Task: estimate the DFT (PBEsol) result for Co2Cu (space group P4/mmm) (on the lattice of Ga2Cu).
Answer: density of states within about 0.2 eV of the Fermi level 2.070 states/eV per atom, mean Fermi velocity 1.728 10⁵ m/s, spin polarisation near the Fermi level -83.20 % and largest spin moment on one atom 1.935 μB

Task: estimate the DFT (PBEsol) result for Ru2RhPt (space group P3m1) (-1.2% uniaxial strain along [1-100]) (remark: doubtful: the k-mesh, or the interpolation on it, may be too coarse).
Answer: density of states within about 0.2 eV of the Fermi level 1.202 states/eV per atom